DFT results

vdW-DF-C09 run on SnSSe [Cm], sheet, 2 layers finished: energy of cleavage = 0.41 J/m^2
MACE-MPA-0 (machine-learned potential) run on InLiRb2Cl6 [Fm-3m, cubic] finished: formation enthalpy = -1.74 eV/atom
PBEsol run on AlSc5N6 [C2/m, monoclinic], In on the Sc site (site 1 of 3), substitution level 1/10 finished: ΔE_sub = 4.81 eV
HSE06 run on YLuV2O8 [I-4] finished: theoretical electronic band gap = 4.08 eV
PET-MAD-S 1.6 (machine-learned potential) run on ZrSiS [P4/nmm, tetragonal], Cl on the S site, substitution level 1/8 finished: ΔE_sub = 0.50 eV
PBE run on Zn2CdO3 [P3m1, trigonal], neutral missing O atom (next to 3 Cd and 1 Zn), 24-atom supercell finished: mean outward displacement of first-shell atoms from the defect site = -0.144 angstrom, maximum host-atom displacement Δr_max = 0.272 angstrom
PBE run on WC-type MoN, (11-20) surface plane, slab thickness = 8.6 Å finished: mean density of states in a window of roughly ±0.2 eV centred on EF = 0.601 states/eV per atom
HSEsol run on Ge3SiO8 [Cmmm, orthorhombic] finished: theoretical largest eigenvalue gap in the neighborhood of the Fermi level = 3.672 eV, theoretical energy gap between occupied and unoccupied states = 3.672 eV
PBE run on SnSiC2 [R3m], In substituting for Si, 1 in 7 finished: lattice parameter a = 3.377 angstrom, unit cell dimension c = 16.68 angstrom, avg. dopant–NN distance (4 neighbors) = 2.255 angstrom, ΔV_atom/V_atom = 2.765 %
LDA run on cubic MgRbH3 finished: atomic volume = 12.9 Å³ per atom
SevenNet-l3i5 (machine-learned potential) run on Pb2SSe [R-3m, rhombohedral], Te on the Se site, substitution level 1/7 finished: ΔE_sub = 0.41 eV
SevenNet-0 (machine-learned potential) run on Mo3TiN2 [Imm2, orthorhombic], (100) surface plane, slab thickness = 8.5 Å finished: surface energy per unit area = 1.68 J/m^2